formula, space group, case, functional, remark, result
Hf5CN4, R-3m, -, r²SCAN, -, density 13.54 g/cm³; energy above competing phases 28 meV/atom; cohesive energy 7.61 eV/atom; states at Fermi level 0.27 per eV per atom
ZnIn2SnSb4, I-42m, (102) surface, RPBE, relaxed again to a volume 9% larger than its try's, adsorption energy of H by RPBE 0.16 eV
Bi7AlSi8O28, C2, -, r2SCANh, -, calculated band gap 3.62 eV
CaFeO(AsO4), P-1, V_Fe^{0}, r2SCAN+U, -, change of the net moment by a vacancy 4 μB